DFT results

| Crystal | Case | Theory | Remark | Result |
|---|---|---|---|---|
| interstitial O in amorphous InGaZnO4 | at a site where it rests at charge 0 as a peroxide ion, with O bonded to Ga at 1.91 Å, In at 2.13 Å, and O bonded to In at 2.19 Å, In at 2.33 Å, Fermi level at the conduction band minimum, against ½O2 | r2SCAN | a learned potential made the glass; not checked against measurements, and a related check on crystals missed; one site in one model | formation energy (charge 0) 0.79 eV |
| Ta(NH3)Br4 adsorbed on the N-terminated (10-11) surface of ε-TaN | - | RPBE//rev-vdW-DF2 | the same calculation in rev-vdW-DF2 missed its lab check; some starts fell apart, so it may be short-lived | formation energy (against Ta(s), HBr(g), NH3(g) and H2(g)) -6.20 eV |
| Cl at an interstitial site in amorphous In-Zn oxide (In:Zn = 1:5 at. ratio) | mean over sites, Fermi level at the conduction band minimum, against ½Cl2 | HISS | a learned potential made the glass; not checked against measurements | formation energy (charge -1) -1.43 eV |
| cyclo[CH(SiH)CHCHCHCH] adsorbed on Si-terminated NiSi2(111) | - | RPBE//rev-vdW-DF2 | the same calculation in rev-vdW-DF2 missed its lab check | formation energy (against SiH4(g), CH4(g) and H2(g)) 6.53 eV |
| BH2 adsorbed on Ru(0001) precovered with 5.9 Cl per nm² | 1.02 nm² cell | optB88-vdW//rev-vdW-DF2 | the same calculation in rev-vdW-DF2 missed its lab check on clean surfaces | formation energy (against BH3(g) and H2(g)) -1.92 eV; change in adsorption energy from the clean surface (positive if weaker) 0.18 eV |
| CF2C(O)CC(CF)O/Cu(111) adsorption system | - | RPBE//rev-vdW-DF2 | the same calculation in rev-vdW-DF2 missed its lab check | formation energy (against H2O(g), CH4(g), HF(g) and H2(g)) 14.11 eV |
| O-site N dopant in amorphous InGaZnO (In/Ga/Zn = 3/1/1) | threefold O site in the pristine host with Zn at 1.91 Å and In at 2.02 and 2.03 Å, E_F = E_C, ½N2 and ½O2 as references | HISS | a learned potential made the glass; not checked against measurements, and a related check on crystals missed; one site in one model | formation energy (charge +1) 5.59 eV; formation energy (charge -1) 3.91 eV |
| Rh(PF3)3/Rh(111) adsorption system | - | RPBE//rev-vdW-DF2 | the same calculation in rev-vdW-DF2 missed its lab check; a bond is so stretched that an adsorbate may be little more than its pieces; some starts fell apart, so it may be short-lived | formation energy (against Rh(s), HF(g), PH3(g) and H2(g)) -4.77 eV |
| adsorbed Ni(CH2CHCH2)(CH2CHCH) on the Ni-terminated (100) surface of δ-Ni2Si (axis convention b < a < c) | - | r2SCAN+rVV10//rev-vdW-DF2 | the same calculation in rev-vdW-DF2 missed its lab check | formation energy (against Ni(s), CH4(g) and H2(g)) 5.29 eV |
| Cl_i in a-In-Ga-Zn-O (In:Ga:Zn = 10:1:1) | at a site where it rests at charge -1 as a chloride ion, with Cl bonded to In at 2.65 Å, In at 2.69 Å, In at 2.99 Å, In at 3.00 Å, Fermi level at the conduction band minimum, against ½Cl2 | DD-PBE0 | a learned potential made the glass; not checked against measurements; one site in one model | formation energy (charge -1) -0.88 eV |
| Ir(acac)2 adsorbed on Al/Ir-terminated IrAl(110) | acac: acetylacetonate | RPBE//rev-vdW-DF2 | the same calculation in rev-vdW-DF2 missed its lab check | formation energy (against Ir(s), CH4(g), H2O(g) and H2(g)) 14.39 eV |
| SiF2I on the mixed cobalt/silicon-terminated CoSi (100) surface | - | r2SCAN+rVV10//rev-vdW-DF2 | the same calculation in rev-vdW-DF2 missed its lab check; the slab's lower magnetic state isn't used | formation energy (against HF(g), SiH4(g), HI(g) and H2(g)) -5.27 eV |
| PF adsorbed on Ni/Si-terminated NiSi(111) | - | r2SCAN+rVV10//rev-vdW-DF2 | the same calculation in rev-vdW-DF2 missed its lab check | formation energy (against HF(g), PH3(g) and H2(g)) -1.37 eV |
| nitrogen incorporated in place of oxygen in an amorphous In-Ga-O network (In-to-Ga ratio of 1 to 5) | fourfold oxygen site, Ga–O bonds of 1.89, 1.93, 2.06 and 2.28 Å before substitution, ε_F at the CBM, ½N2 and ½O2 as references | DD-PBE0 | a learned potential made the glass; not checked against measurements, and a related check on crystals missed; one site in one model | formation energy (charge -1) 3.22 eV |
| V_O in a-In-Ga-Zn-O (In:Ga:Zn = 1:1:2) | O site with 1 In + 2 Zn neighbours, averaged over 3 sites, E_F = CBM, ½O2 reference | HSE06 | a learned potential made the glass; not checked against measurements; some of its traps are shallow in r2SCAN, and may ionise in a larger cell | formation energy (charge 0) 3.14 eV |
| O-site F dopant in amorphous InGaZnO (In/Ga/Zn = 2/2/1) | at an O site originally bonded to In at 2.12 Å, Zn at 2.13 Å, In at 2.19 Å, In at 2.25 Å, Fermi level at the conduction band minimum, against ½F2 and ½O2 | DD-PBE0 | a learned potential made the glass; not checked against measurements; one site in one model | formation energy (charge +1) -1.10 eV |
| CN/Ir(211) adsorption system | - | RPBE//rev-vdW-DF2 | the same calculation in rev-vdW-DF2 missed its lab check | formation energy (against CH4(g), NH3(g) and H2(g)) 2.32 eV |
| Ti(CH3C(CH2)CH3)(N(CH3)2)2Cl adsorbed on Al-terminated Al3Ti(110) | - | r2SCAN+rVV10//rev-vdW-DF2 | the same calculation in rev-vdW-DF2 missed its lab check | formation energy (against Ti(s), CH4(g), NH3(g), HCl(g) and H2(g)) 3.16 eV |
| amorphous In2O3 containing one interstitial O2 molecule | next to a cavity, relaxed structure at charge 0: triplet-state O2, first O not metal-bound, second O bound to In at 2.62 Å, E_F = E_C, O2 gas reference | HSE06 (relaxed in HSE06) | a learned potential made the glass; not checked against measurements, and a related check on crystals missed; without dispersion; one site in one model | formation energy (charge 0) 1.39 eV; formation energy (charge -1) 1.31 eV; formation energy (charge -2) 0.77 eV |
| CN on the Al-terminated (100) surface of RuAl | - | optB88-vdW//rev-vdW-DF2 | the same calculation in rev-vdW-DF2 missed its lab check | formation energy (against CH4(g), NH3(g) and H2(g)) 1.82 eV |
| CHOH on the Si-terminated (10-12) surface of NbSi2 | - | r2SCAN+rVV10//rev-vdW-DF2 | the same calculation in rev-vdW-DF2 missed its lab check; the surface itself rearranges | formation energy (against CH4(g), H2O(g) and H2(g)) 1.53 eV |
| CH2C on the Si-terminated (111) surface of CoSi2 | - | rev-vdW-DF2 | this method missed its lab check | formation energy (against CH4(g) and H2(g)) 2.79 eV |
| interstitial H near Si3N4-covered polar faces of Al0.25Ga0.75N | 1.2 Å into the Al0.25Ga0.75N from interface 1, the metal face, (0001), of Al0.25Ga0.75N against Si3N4, bonded to 1 N at charge +1, bonded to 2 Al + 1 Ga at charge -1, Fermi level at the VBM of Al0.25Ga0.75N, against H2 molecules | HSE06 | one site in one model; the H stays a proton, with its electrons on the stack's own atoms; not checked against measurements | formation energy (charge 0) 2.68 eV |
| NH/Pt(111) adsorption system | - | optB88-vdW//rev-vdW-DF2 | the same calculation in rev-vdW-DF2 missed its lab check | formation energy (against NH3(g) and H2(g)) 0.23 eV |
| cyclo[CH(SiCl)CHCHCHCH] adsorbate on tetragonal MoSi2(112) with Si termination | - | RPBE//rev-vdW-DF2 | the same calculation in rev-vdW-DF2 missed its lab check; the surface itself rearranges | formation energy (against HCl(g), SiH4(g), CH4(g) and H2(g)) 5.63 eV |
| O-site N dopant in amorphous InGaZnO (In/Ga/Zn = 5/1/6) | threefold O site in the pristine host with Ga at 1.82 Å and In at 2.15 and 2.16 Å, E_F = E_C, ½N2 and ½O2 as references | DD-PBE0 | a learned potential made the glass; not checked against measurements, and a related check on crystals missed; one site in one model; may include the glass's own relaxation | formation energy (charge +1) 4.89 eV; formation energy (charge -1) 3.91 eV |
| oxygen vacancy near the a-HfO2/a-InGaZnO4 interface | 5.6 Å from interface 2 in a-HfO2, coordinated by 3 Hf, E_F at the a-InGaZnO4 VBM, chemical potential referenced to O2 molecules | r2SCAN | one site in one model; the defect moves or rebonds away from this site; a lower structure may be missing; not checked against measurements | formation energy (charge +2) -1.27 eV |
| interstitial H near the interface of Al2O3 on 4H-SiC(0001) | 4.8 Å into the 4H-SiC from interface 2, the C face, (000-1), of 4H-SiC against Al2O3, bonded to 1 C + 1 Si at charge +1, bonded to 3 Si at charge -1, Fermi level at the VBM of 4H-SiC, against H2 molecules | HISS | one site in one model; not checked against measurements | formation energy (charge +1) 0.34 eV; formation energy (charge 0) 3.11 eV; formation energy (charge -1) 4.59 eV |
| CHCHCCHCHC on the Si-terminated C49-TiSi2(021) surface (a < c < b) | - | r2SCAN+rVV10//rev-vdW-DF2 | the same calculation in rev-vdW-DF2 missed its lab check; the surface itself rearranges | formation energy (against CH4(g) and H2(g)) 6.91 eV |
| chlorine incorporated in place of oxygen in an amorphous In-Zn-O network (In-to-Zn ratio of 1 to 2) | in place of an O atom that was bonded to Zn at 2.02 and 2.04 Å and In at 2.09 and 2.16 Å, Fermi level at the bottom of the conduction band, with 1/2 Cl2 and 1/2 O2 as references | DD-PBE0 | a learned potential made the glass; not checked against measurements; one site in one model | formation energy (charge +1) 1.73 eV; formation energy (charge -1) 3.69 eV |
| SiH3SiH2SiH2–ScSi(010) adsorption system (scandium/silicon surface termination, Miller indices in the c < a < b setting) | - | RPBE//rev-vdW-DF2 | the same calculation in rev-vdW-DF2 missed its lab check; the program warned about an electronic state | formation energy (against SiH4(g) and H2(g)) -0.98 eV |
| missing oxygen atom in amorphous In-Ga oxide with an In-to-Ga atomic ratio of 1:2 | mean over sites, Fermi level at the conduction band minimum, against ½O2 | HSE06 | a learned potential made the glass; not checked against measurements; some of its traps are shallow in r2SCAN, and may ionise in a larger cell | formation energy (charge 0) 3.61 eV |